Simulation summary

## t-ZrO₂ (100) slab in vacuum (P42/nmc, 8 cation layers), indexed on a 3.6 × 3.6 × 5.2 Å cell, with 1 HCl taken up on each face per 37 Å² cell
PBEsol on r2SCAN+rVV10 geometries results
remark: not checked against measurements
surface energy (mean of both faces, relative to the crystal and free HCl at 0 K): 0.50 J m-2
E − E_ref (ref.: bulk monoclinic P21/c with isolated HCl at 0 K): 223.7 meV per cation
bulk energy of the parent phase with respect to monoclinic P21/c bulk: 78.7 meV per cation

## vanadium on B's site in free-standing monolayer h-BN
r2SCAN+rVV10 + spin-orbit coupling results
remark: the conduction band edge is a weakly bound state; such values missed their lab check
(0/1+) thermodynamic transition level below the conduction band edge: 4.48 eV
(1-/0) thermodynamic transition level below the conduction band edge: 1.46 eV

## a-InGaZnO (In:Ga:Zn = 2:1:1), Zn atom (bonded to 4 O at 1.88 to 2.06 Å) (the lower in coupling of 2 such), defect-free, quenched sample 3
r2SCAN with semicore states results
remark: such values missed their lab check; a learned potential made the glass
C_Q (e²qQ/h) of ⁶⁷Zn: 20.5 MHz

## diamond cubic Si, Zn_Si–Oᵢ complex, charge -1, spin 1/2, about Cs symmetry, nucleus: Si with 4 Si at 2.36 to 2.37 Å, 3.87 Å from the atom with the most spin, mean of 2 alike
DD-PBE0 on HSE06 geometries results
remark: the isotropic part lacks core polarization
Si-29 contact hyperfine constant: -20.4 MHz
b(²⁹Si) (A∥ = a + 2b): -3.37 MHz

## RuAl [Pm-3m], one S atom captured by the Al monovacancy, S next to 8 Ru and 6 Al
PBEsol on rescaled r2SCAN geometries results
remark: not checked against measurements; the lone vacancy reconstructs, with one Ru atom moved from its own site to a site of Al
binding energy E_b between the vacancy and the S interstitial (zero-point vibrations omitted, positive if binding is favourable): 5.48 eV
vacancy trap binding energy for the sulfur interstitial (attraction positive, r2SCAN ZPVE included): 5.53 eV

## gas-phase protolysis Pt(CH3)2(cod) + HCl → Pt(CH3)(cod)Cl + CH4, cod: 1,5-cyclooctadiene
transition-state theory with Eckart tunneling on ωB97M-V//ωB97X-D3(BJ) results
remark: this method missed its lab check on rates
log₁₀[k_∞(100 °C)/(cm³ molec⁻¹ s⁻¹)]: -20.2
log₁₀[k_∞(200 °C)/(cm³ molec⁻¹ s⁻¹)]: -18.9
log₁₀[k_∞(300 °C)/(cm³ molec⁻¹ s⁻¹)]: -17.9
log₁₀[k_∞(400 °C)/(cm³ molec⁻¹ s⁻¹)]: -17.3

## ZB GaAs, Cl_As, in its lowest form at each charge
DD-r2SCAN results
lowest eigenvalue of the elastic dipole tensor in charge state 0 (positive for lattice expansion): -8.6 eV
middle principal value of the elastic dipole tensor P_ij at q = 0 (positive = expands the crystal): 3.0 eV
maximum eigenvalue of the elastic dipole tensor P_ij for q = 0 (positive = expansive): 8.6 eV

## In-substituted 3C-SiC (F-43m) at a doping level of 1.8×10²¹ atoms/cm³ (3.7% of C lattice positions), periodic array of neutral dopants, at the undoped r2SCAN lattice, no spin-orbit coupling
LAK on r2SCAN geometries results
remark: not checked against measurements
calculated mean energy of the second-lowest majority-spin impurity band in the gap (above the valence band edge): 1.96 eV
calculated bottom of the second-lowest majority-spin impurity band in the gap (above the valence band edge): 1.60 eV
calculated top of the second-lowest majority-spin impurity band in the gap (above the valence band edge): 2.31 eV
filling of the second-lowest majority-spin impurity band in the gap: 98 %
share on In of the second-lowest majority-spin impurity band in the gap: 31 %
proportion of the second-lowest in-gap impurity band localised on the neighbours of In (majority spin): 25 %

## AlN(0001), with NH2 on three in four of the top Al atoms and NH3 on the rest, carrying the product of Ru(tmm)(CO)3 → Ru(tmm)(CO)2* + CO, reaction Ru(tmm)(CO)2* + H2 → Ru(tmm)(CO)(H2)* + CO, 1.00 nm² cell
r2SCAN+rVV10 results
remark: not checked against measurements; the polar slab has an unscreened field; the precursor's own reaction is doubtful; the reference surface relaxed to a lower form
ΔE‡ relative to the separated reactants: 2.05 eV
reaction energy to the adsorbed products, relative to the separated reactants: 1.34 eV
reaction energy to the fully separated products, referenced to the separated reactants: 1.52 eV
product desorption energy: 0.19 eV

## TaN [P-6m2], cleavage on the (0001) plane, WC-type structure
r2SCAN results
remark: this method missed its lab check; r2SCAN probably overstates the clean faces' magnetism; leaves out plastic flow and lattice trapping
Griffith fracture toughness K_Ic: 2.27 MPa m^0.5

## aqueous conversion of [Zn(C3H6NO2)(H2O)4]⁺ (octahedral, singlet, ligand bound by 1 amine N and 1 carboxyl O) to [Zn(C3H6NO2)(H2O)5]⁺ (octahedral, singlet, ligand bound by 1 amine N), balanced by liquid water; ligand, in any protonation state: β-alaninate
ωB97M-V/SMD//B3LYP-D4 with no outer waters results
remark: not checked against measurements
standard-state Gibbs free energy change (25 °C): 30.7 kJ/mol

## H-transfer step from adsorbed SiH₂Cl₂ to the Rh(111) surface, SiH₂Cl₂* → SiHCl₂* + H*
optB88-vdW//rev-vdW-DF2 results
remark: the same calculation in rev-vdW-DF2 missed its lab check; it probably has a faster way to split; no saddle was found on the path; a reactant or product has no intact minimum
E_max(proposed path) − E(gas-phase reactant): -0.42 eV

## a-InGaZnO (In:Ga:Zn = 3:1:2), Zn atom (bonded to 4 O; 3.43 Å from the defect) at an O vacancy (charge +2; the missing O was bonded to 1 In and 3 Zn; nearest metals Zn at 2.2 Å, In at 2.3 Å, Zn at 2.5 Å, Zn at 2.5 Å and Zn at 3.4 Å)
r2SCAN results
remark: such values missed their lab check; a learned potential made the glass
C_Q (e²qQ/h) of ⁶⁷Zn: 25.6 MHz
η (EFG): 0.26

## RuCp2 on bare Ta(110), coverage 0.81 per nm², intact
r2SCAN+rVV10 results
remark: this method missed its lab check; partly dissociated, with a bond stretched by over 18%
E_ad (negative values indicate attraction to the surface): -4.20 eV

## cluster of 5 Ni atoms on Mo(110), lowest flat-lying form
r2SCAN+rVV10 results
min. d(Ni–Ni), intracluster: 2.48 Å
shortest bond length to surface Mo: 2.32 Å
cluster net charge from Bader analysis: -1.68 e
Hirshfeld-partitioned net spin moment on the supported cluster: 0.0 μ_B
metal–support adhesion energy of the whole cluster, with the free cluster held in its adsorbed shape (positive if bound): 15.32 eV

## zinc-blende InP [F-43m], Pᵢ, charge +2, spin 1/2, about C3v symmetry
r2SCAN on HSE06 geometries results
remark: this charge is never the stable one
total spin population on the In atoms: 0.13 electrons
total spin population on the P atoms: 0.87 electrons

## cyclo[CH(SiH)CHCHCHCH]* dissociation to (Cp)* and SiH* over Si-terminated C49 TiSi₂(021) (indexed with a < c < b)
RPBE//rev-vdW-DF2 results
E_TS − E_IS, with the adsorbed reactant as initial state: 0.50 eV

## oxidation of the Ge–Si bond in GeH₂(SiH₃)-SiH₃ (a cluster model of SiGe) by aqueous H₂O₂ in the presence of H₃O⁺, 3 further explicit waters, etchant at 1 mol/L, its parts already together, one-step oxidation
PBE0-D3(BJ)/SMD//B3LYP-D4 results
remark: this method missed its lab check; the change with temperature is unreliable; ωB97M-V's barriers for Ge and SiGe are far above those from measured etch rates
log10(k_Eyring/s⁻¹) per bond at 80 °C with 1 mol/L pre-associated etchant: -6.4

## SiI₂OH(a) → SiI₂(a) + OH(a) on the (110) face of CsCl-prototype RuSi terminated by both Ru and Si
r2SCAN+rVV10//rev-vdW-DF2 results
remark: the same calculation in rev-vdW-DF2 missed its lab check; the top lies below the separated reactants or products
E_TS − E_IS, with the adsorbed reactant as initial state: 1.42 eV

## the reaction Al(Me-amd)(CH3)* → Al(Me-amd)* + CH3* on Al-terminated θ-CuAl2(001), Me-amd: N,N'-dimethylacetamidinate
r2SCAN+rVV10//rev-vdW-DF2 results
remark: the same calculation in rev-vdW-DF2 missed its lab check; the barrier may be too low, as DFT didn't follow the whole path
E_TS − E_IS, with the adsorbed reactant as initial state: 1.15 eV

## single Cu adatom on Cu(111) at an N coverage of 0.25 ML
transition-state theory on RPBE with r2SCAN+rVV10's prefactor results
remark: not checked against measurements; the added element's arrangement is assumed
single-path hopping rate in the most favourable direction at 25 °C: 9.7 s⁻¹
single-path hopping rate in the most favourable direction at 100 °C: 2400 s⁻¹
single-path hopping rate in the most favourable direction at 250 °C: 1.2e+06 s⁻¹
single-path hopping rate in the most favourable direction at 400 °C: 4e+07 s⁻¹

## clean W(110), Si atom (bonded to 2 N and 2 C) of intact adsorbed SiMe2(NMe2)2, coverage 0.88 per nm²
r2SCAN on r2SCAN+rVV10 geometries results
remark: at best metastable, as a reacted form is lower; the hole is probably overscreened in this small cell
Bader charge of Si with the core hole (hole charge included): 2.23 e
Bader electrons gained by the adsorbate upon core-hole creation (overestimates the charge transfer): 0.52

## a-InGaZnO (In:Ga:Zn = 2:3:1), In atom (neighbours O at 2.09, 2.13, 2.14, 2.15 and 2.30 Å; nearest metal Ga at 3.18 Å; 4.09 Å from the defect) at an O vacancy (charge +1; the missing O was bonded to 1 In and 2 Ga; nearest metals Ga at 1.7 Å, In at 2.1 Å, Ga at 2.6 Å, Ga at 2.6 Å and Ga at 3.4 Å)
HSE06 on r2SCAN geometries results
remark: not checked against measurements; a learned potential made the glass; this method's Ga and In couplings were 30 to 70% too small in two measured radicals; the isotropic part lacks core polarization; this form is never the stable one in HSE06
isotropic hyperfine constant A_iso of ¹¹⁵In: 27.8 MHz
¹¹⁵In hyperfine coupling tensor principal component (smallest in magnitude): 27.3 MHz
intermediate-magnitude principal value of the ¹¹⁵In hyperfine tensor: 27.4 MHz
¹¹⁵In hyperfine coupling tensor principal component (largest in magnitude): 28.6 MHz

## otherwise H-passivated GaN(0001) slab in which one Si replaces the nearest like top-layer atom not bonded to the reactive site, reaction NH3(g) + CH3* → NH2* + CH4(g) (exchange with a surface group; the molecule's H atom bonds to the surface group's C atom, and the rest of the molecule stays on the surface) at a surface Ga atom, H on three top atoms in four, a neighbouring Ga bears H, 1.05 nm² cell
HSE06-D3(BJ)//r2SCAN+rVV10 results
remark: not checked against measurements
activation barrier from the adsorbed state: 1.54 eV
ΔE_TS with reactants at infinite separation as reference: -0.42 eV
reverse activation barrier measured from the adsorbed final state: 0.22 eV